DFT results

According to r²SCAN+SOC, ScRh2Si (1 0 0) (space group I4/mmm) (8.2 Å film) (remark: doubtful: it includes the strain energy of another functional's geometry) has an E_surf of 1.64 J/m2.
At the r²SCAN+SOC level, neutral Cu on the Si site (Cu(Si)) in Ba3Cu3Si2 (space group R-3m) (32-atom cell) shows a D(E) averaged from about 0.4 eV below to about 0.4 eV above E_F of 0.451 states/eV per atom.
At the HSE06 level, ZnGePAs (0 1 0) (space group Cc) (7.8 Å film) shows a calculated direct band gap of 1.660 eV.
According to r2SCAN, a Zn dopant on a Cu site (Zn(Cu)) in Pt2CuS4 (space group P2/m) (1 in 4) has a cell parameter a of 6.261 Å, a lattice constant b of 6.935 Å, a c-axis lattice parameter of 6.488 Å, a mean dopant–neighbour distance over the 4 closest atoms of 2.364 Å and a volumetric strain based on volume per atom of 1.046 %.
At the HSE06 level, a neutral Pd monovacancy (V(Pd)) (site 4 of 5) in Mg3Pd12Ga (space group P4/mmm) (32-atom cell, from the pure elements) (remark: doubtful: it includes the strain energy of another functional's geometry) shows an E_f of 1.26 eV.
According to r2SCAN, SrMgSi4 (space group P6/mmm) has a ΔE_f of -0.06 eV per atom.
At the HSE06 level, MoPtNi4 (space group F-43m) shows a D(E) averaged from about 0.4 eV below to about 0.4 eV above E_F of 0.640 states/eV per atom.
According to AM05, Sn6Te4Se (space group C2) (remark: doubtful: it includes the strain energy of another functional's geometry) has an enthalpy of mixing ΔH_mix from the C2/m end members Sn6Se5 and Sn6Te5 of 0.512 meV/atom.